| formula | symmetry | theory | result |
|---|---|---|---|
| ZrPdGa5 | P4/mmm | DFT-r2SCAN | formation energy from the elements -0.45 eV atom⁻¹ |
| Fr3La(PO4)2 | P-3m1 | DFT-r2SCAN | average Fr Bader charge 0.89 e; average La Bader charge 2.29 e; average P Bader charge 3.85 e; average O Bader charge -1.58 e |
| Y4PtTe2Se | P2/m | r²SCAN+rVV10 | real permittivity ε′ at 633 nm 5.0; imaginary part of the relative permittivity at 633 nm 4.8 |
| PuNi3-type GdFe3 | - | DFT-r2SCAN | bulk elastic modulus 103 GPa |